Computed values

Task: estimate the r2SCAN result for NaLa4As2Te3 [R-3m].
Answer: formation energy from the elements -1.78 eV/atom

Q: What does r2SCAN+U give for monoclinic WAs₂O₇ [P2₁/c] (remark: the crystal is unstable)?
A: The O₂ release energy is 1.05 eV per molecule.